DFT results

Compound	Space group	Case	Theory	Remark	Result
zircon-type ZrSiO4	-	defect pair of a La dopant on a Zr site and a N dopant on an O site, charge +1, spin 1/2, about C1 symmetry, nucleus: Zr with 7 O at 2.04 to 2.50 Å and 1 N at 2.26 Å, 2.26 Å from the atom with the most spin	DD-PBE0 on HSE06 geometries	a lower, rearranged state exists	CQ(⁹¹Zr) 26.4 MHz; integrated spin magnetization in the atom's Voronoi volume 0.004 electrons
monoclinic ZrO2	P21/c, #14	defect pair of a Mg dopant on a Zr site and a N dopant on an O site, charge +2, spin 1/2, on the O site with 3 Zr at a mean 2.09 Å, about C1 symmetry, nucleus: Zr with 7 O at 2.05 to 2.29 Å, 3.09 Å from the atom with the most spin	DFT-HSE06	-	CQ(⁹¹Zr) 16.7 MHz; η_EFG 0.79; integrated spin magnetization in the atom's Voronoi volume 0.011 electrons; s contribution to the site's PAW-sphere spin magnetisation 0.003 electrons; local p-channel spin population (PAW-sphere projection) 0.001 electrons; atomic d spin population ρd (PAW sphere) 0.007 electrons
m-HfO2	-	defect pair of a Zr dopant on a Hf site and an interstitial Cu atom, charge 0, spin 1/2, about C1 symmetry, nucleus: Zr with 7 O at 2.10 to 2.32 Å and 1 Cu at 2.55 Å, part of the defect and with the most spin	DD-PBE0 on HSE06 geometries	not checked against measurements; this charge is never the stable one	CQ(⁹¹Zr) 16.0 MHz
hafnium zirconium oxide (HfZrO4)	Pc, #7	defect pair of a W dopant on a Hf site and a missing O atom, polar orthorhombic phase, Hf and Zr in alternate (001) planes, charge 0, spin 1, on the O site with 2 Hf and 2 Zr at a mean 2.19 Å, about C1 symmetry, nucleus: Zr with 7 O at 2.04 to 2.29 Å, 3.46 Å from the atom with the most spin	r2SCAN on HSE06 geometries	not checked against measurements	CQ(⁹¹Zr) -20.4 MHz
wurtzite AlN	P63mc, #186	defect pair of an O dopant on a N site and a Zr dopant on an Al site, charge -1, spin 1/2, about Cs symmetry, nucleus: Zr with 1 O at 2.11 Å and 4 N at 2.11 to 2.80 Å, part of the defect and with the most spin	DFT-HSE06	not checked against measurements	CQ(⁹¹Zr) 25.9 MHz; η_EFG 0.02